1. orthorhombic Ga5NP4 [Imm2, No. 44]: PET-OMat-S (machine-learned potential) incompressibility 83 GPa